formula, theory, remark, result
MoO3* → MoO2* + O* on Mo(110), r2SCAN+rVV10//rev-vdW-DF2, the same calculation in rev-vdW-DF2 missed its lab check, activation barrier relative to the adsorbed reactant 0.20 eV; TS energy vs. gas-phase reactant -6.51 eV
"MoSi2(10-11) surface reaction CH3C(CH3)NH* → CH3C(CH3)N* + H* (hexagonal crystal structure, Si-terminated slab)", optB88-vdW//rev-vdW-DF2, the same calculation in rev-vdW-DF2 missed its lab check, activation barrier relative to the adsorbed reactant 1.16 eV; TS energy vs. gas-phase reactant -0.78 eV
the reaction CH3CHC* → CH2CHC* + H* on Ru(0001), rev-vdW-DF2, this method missed its lab check, activation barrier relative to the adsorbed reactant 0.68 eV
transfer of one hydrogen atom from adsorbed Mo(NH)Br to the Mo/N-terminated β-Mo2N(001) surface to leave adsorbed MoNBr, RPBE//rev-vdW-DF2, -, activation barrier relative to the adsorbed reactant 1.03 eV
BHCl* → BCl* + H* on Rh(111), r2SCAN+rVV10//rev-vdW-DF2, the same calculation in rev-vdW-DF2 missed its lab check; the saddle is mainly another motion than the bond's breaking; the slab's lower magnetic state isn't used, activation barrier relative to the adsorbed reactant 0.02 eV